Calculated properties

HISS predicts that interstitial Ti in wurtzite GaN (P63mc) (net spin 0 μB at charge +4 and 1 μB at charge +3) (remark: an unsure charge correction) has a configuration coordinate displacement ΔQ for the +4/+3 transition of 1.80 amu^½ Å and a max. atomic displacement, +4/+3 of 0.14 Å.